rhombohedral perovskite BiAlO3 (-1.5% biaxial strain in the (0001) plane) was studied in r²SCAN, where its ε⊥ (normal to the (0001) plane) equals 0.562 %.